Simulation summary

With RPBE on r²SCAN geometries, we obtain for dissolved Pd in NbAl3 (I4/mmm) (rich limits set by the pure elements or spontaneous vacancies, ignoring other compounds) (remark: the same calculation in r2SCAN missed its lab check) an equilibrium activation energy for diffusion by the Al vacancy mechanism, relative to its most stable site (Nb-rich limit) of 3.53 eV and an equilibrium activation energy Q for diffusion via Al vacancies in the Al-rich limit, measured from its lowest-energy site of 5.02 eV.
With r2SCAN, we obtain for solute Ta atoms in OsAl (Pm-3m) (rich limits set by the pure elements or spontaneous vacancies, ignoring other compounds) (remark: this method missed its lab check) an equilibrium activation energy for diffusion by the Al vacancy mechanism, relative to its most stable site (Os-rich limit) of 7.44 eV and an equilibrium activation energy Q for diffusion via Al vacancies in the Al-rich limit, measured from its lowest-energy site of 8.33 eV.
Calculations on dissolved K in PtAl2 (Fm-3m) (rich limits set by the pure elements or spontaneous vacancies, ignoring other compounds) with optB86b-vdW on r²SCAN geometries (remark: the same calculation in r2SCAN missed its lab check; this route is in doubt) yield an equilibrium activation energy for diffusion by the Al vacancy mechanism, relative to its most stable site (Pt-rich limit) of 1.23 eV and an equilibrium activation energy Q for diffusion via Al vacancies in the Al-rich limit, measured from its lowest-energy site of 3.23 eV.